formula & space group & system & theory & remark & result \\
\hline
decomposition of surface-bound CH$_3$CH$_2$C to surface-bound CH$_3$CHC and hydrogen adatom on Ru(0001) & - & - & harmonic transition-state theory on rev-vdW-DF2 & this method missed its lab check on barriers & log10 of the forward rate constant in s⁻¹ at 200 °C 10.1; log10 of the forward rate constant in s⁻¹ at 300 °C 10.6; log10 of the forward rate constant in s⁻¹ at 400 °C 10.9; common logarithm of the rate constant of the back reaction in s⁻¹ per site, at 300 °C and unit coverages 8.1 \\
near-interface N-Si2 dangling bond in the Si$_4$O$_5$N$_2$/Si(001) system & - & 4.6 Å into the amorphous Si4O5N2 from interface 2, total charge 0, reaction: N-H + H′2 → N-H′ + HH′ & RPBE & one path at one site in one model; not checked against measurements & reverse barrier 2.94 eV \\
amorphous InGaZnO_x (In/Ga/Zn molar ratio 1/2/1) & - & In atom (bonded to 5 O; 3.99 Å from the defect) at interstitial H (charge -1; as a hydroxyl; nearest metals Zn at 2.5 Å, Zn at 2.5 Å, Zn at 2.5 Å, Ga at 3.2 Å and Ga at 3.2 Å) & LAK on r2SCAN geometries & such values missed their lab check, which had only other elements; a learned potential made the glass; metals trap two of the electrons, and in HSE06 such forms are almost never as stable as charge +1; includes a lasting rearrangement of the glass & ¹¹⁵In nuclear quadrupole coupling constant (C_Q) -132 MHz \\
amorphous InGaZnO$_4$ & - & Ga atom (bonded to 5 O; 3.67 Å from the defect) at an O vacancy (charge 0; the missing O was bonded to 2 Ga and 1 Zn; nearest metals Ga at 1.6 Å, Zn at 1.6 Å, Ga at 1.7 Å, Zn at 3.1 Å and In at 3.3 Å) & r2SCAN & such values missed their lab check; a learned potential made the glass & quadrupole interaction constant C_Q of the ⁷¹Ga nucleus 22.9 MHz; asymmetry η$_Q$ of the quadrupole coupling tensor 0.42 \\
C & Fd-3m & Al on C's site next to interstitial H, charge 0, atom: C with 1 H at 1.10 Å, 3 C at 1.52 to 1.54 Å and 1 Al at 2.01 Å, 1.1 Å from the defect & r2SCAN ΔSCF & such values missed their lab check & initial-state contribution to the C 1s core-level shift relative to the perfect crystal -0.09 eV; final-state contribution to the C 1s core-level shift relative to the perfect crystal -0.04 eV \\
β-Si3N4(0001) with 6.0 NH2 and 6.0 NH per nm² & - & band of the antisymmetric N-H stretch of weakly hydrogen-bonded NH2 bonded to Hf and Si (one mode per cell) at the reacting site before the step N-HfCl3* + NH3 → N-HfCl2(NH2)* + HCl (earlier: HfCl4 binds at N-H and loses Cl as HCl), 1.5 nm² cell & rev-vdW-DF2 & - & mean length of the bonds involved in the stretch 1.023 Å \\
interstitial H in amorphous In-Ga-Zn-O with an In:Ga:Zn atomic ratio of 5:1:3 & - & q = +1, hydroxyl, r(O–Ga) = 1.90 Å, r(O–Zn) = 1.99 Å, r(H···O) = 2.49 Å for the next-nearest O & r2SCAN & a learned potential made the glass; this method's wavenumbers just missed their lab check & calculated harmonic O-H stretch frequency 3721 cm-1; length of the O–H bond 0.966 Å; net Bader charge of H 0.59 e \\
GaAs(110) surface without adsorbates & - & reaction Bi (adatom) + As (top layer) → Bi (top layer) + As (adatom) (an adatom's exchange into the top layer), 1.35 nm² surface cell & r2SCAN+rVV10 & - & Bader charge of the reacting Bi atom at the transition state 0.01 e; Bader charge of the reacting As atom at the transition state -0.44 e \\
monoclinic hafnium dioxide & P2$_1$/c, No. 14 & Zr-for-Hf substitution (Zr$_{\mathrm{Hf}}$), charge state 0, 1×10²⁰ defects per cm³ & PBEsol (partly with r2SCAN force constants) + T-matrix and Boltzmann transport & the same calculation in r2SCAN missed its lab check; the host's anharmonic force constants fit less well than usual & average rate of phonon scattering by defects at 1.5 THz 0.28 ns⁻¹; average rate of phonon scattering by defects at 2 THz 0.92 ns⁻¹; average rate of phonon scattering by defects at 3 THz 5.7 ns⁻¹; average rate of phonon scattering by defects at 4 THz 23 ns⁻¹; average rate of phonon scattering by defects at 6 THz 39 ns⁻¹; average rate of phonon scattering by defects at 8 THz 43 ns⁻¹ \\
the transition state of the gas-phase protolysis IrF6 + CH3OH → Ir(CH3O)F5 + HF & - & quartet path & ωB97X-D3(BJ) & - & H-F distance (forming bond) 0.94 Å; Mayer bond order of the incipient H···F bond 0.91 \\
AlF/Rh(211) & - & - & optB88-vdW//rev-vdW-DF2 & the same calculation in rev-vdW-DF2 missed its lab check & adsorption energy, with more negative values meaning stronger binding -3.74 eV; formation energy (reference species: Al(s), HF(g), H$_2$(g)) -3.90 eV \\
RhAl (rhodium aluminide) & Pm$\bar{3}$m, No. 221 & free-standing 0.58 nm diameter [100] nanowire, 6-atom Al$_3$Rh$_3$ repeat unit, axial transport at 300 K & RPBE on rescaled r2SCAN geometries & not checked against measurements & conductance in the ballistic limit 3.19 G₀; area-specific ballistic conductance G$_{bal}$/A 0.906 ×10¹⁵ S/m²; (G$_{bal}$/A)/(G$_{bal}$/A)_bulk 1.89; σ/σ$_{bulk}$ (same constant τ) 1.32 \\